Calculated properties

β-Ga2O3 (C2/m) with La on 1.67% of the Ga sites (6.3×10²⁰ cm⁻³), periodic array of neutral dopants, site beside 6 O, at the undoped r2SCAN lattice, no spin-orbit coupling
functional: DFT-r2SCAN
remark: not checked against measurements
number of free carriers per dopant in the host's bands: 0.00